Calculations on the reaction H2(g) + F* → H* + HF(g) (exchange with a surface group; the two bonds swap partners) at a surface Si atom on F-covered Si(111) (1.15 nm² cell) with rev-vdW-DF2//r2SCAN+rVV10 (remark: not checked against measurements) yield an E_ads of the unreacted molecule (negative = bound) of -0.04 eV, an energy change on going from the separated reactants to the separated products of 0.88 eV, a reaction energy ΔE, separated reactants → adsorbed products (before desorption) of 0.70 eV and an energy required to desorb the gaseous product of 0.17 eV.